Mn2(SO4)3 in P1
functional: r²SCAN+U
shear modulus: 29.2 GPa
Young's modulus: 74 GPa

K2NiO2 in Cmmm, spin polarisation off
functional: r²SCAN+rVV10
shear modulus: 29 GPa
Young's modulus: 76.8 GPa

cubic perovskite CsAuBr3
functional: DFT-r2SCAN
shear modulus: 15 GPa
Young's modulus: 39 GPa

Li13Sn5 in P-3m1
functional: DFT-r2SCAN
shear modulus: 26 GPa
Young's modulus: 61 GPa

CsBaGa2Sn2 in P63/mmc
functional: DFT-r2SCAN
shear modulus: 21 GPa
Young's modulus: 51 GPa

FeO(OH) in Pca21
functional: r²SCAN+U
shear modulus: 95 GPa
Young's modulus: 240 GPa

Ce3In in Pm-3m
functional: DFT-PBE
shear modulus: 28.9 GPa
Young's modulus: 71 GPa

LiBO2 in P2/c
functional: r²SCAN+rVV10
shear modulus: 35.4 GPa
Young's modulus: 87.7 GPa

ScIrIn in Pnma, spin polarisation off
functional: DFT-r2SCAN
shear modulus: 21 GPa
Young's modulus: 59 GPa

SrOs3Ir3As4 in P-6m2
functional: DFT-PBE
shear modulus: 71 GPa
Young's modulus: 190 GPa

LuPt2In in C2/m
functional: DFT-r2SCAN
shear modulus: 23 GPa
Young's modulus: 64 GPa

L12 Cu3Al in Pm-3m
functional: DFT-r2SCAN
shear modulus: 45 GPa

Gd3Mg5Ag in P-62m
functional: DFT-PBE
shear modulus: 18 GPa
Young's modulus: 47 GPa

WFeP in Pnma
functional: DFT-r2SCAN
shear modulus: 130 GPa
Young's modulus: 342 GPa

TaFeP in Pnma
functional: DFT-r2SCAN
shear modulus: 158 GPa
Young's modulus: 401 GPa

LuCu3 in Cmcm, spin polarisation off
functional: DFT-PBE
shear modulus: 32 GPa
Young's modulus: 87 GPa

LaEuON in P4/mmm
functional: DFT-r2SCAN
shear modulus: 71 GPa
Young's modulus: 177 GPa

Re8In2P in P4/mmm
functional: DFT-r2SCAN
shear modulus: 55 GPa
Young's modulus: 153 GPa

CaB2O4 in C2
functional: DFT-r2SCAN
shear modulus: 110 GPa
Young's modulus: 271 GPa

GdRuPO in P4/nmm
functional: DFT-r2SCAN
shear modulus: 54 GPa
Young's modulus: 140 GPa

CsZn2(BO3)F2 in P321
functional: r²SCAN+rVV10
shear modulus: 11 GPa
Young's modulus: 29.6 GPa

TmPtIn in P-62m
functional: DFT-PBE
shear modulus: 32.9 GPa
Young's modulus: 89 GPa

CoNi3Ge3Sb in Pm
functional: DFT-r2SCAN
shear modulus: 62 GPa
Young's modulus: 162 GPa

Zr3Si2O4 in I4/mmm
functional: DFT-PBE
shear modulus: 80.9 GPa
Young's modulus: 209 GPa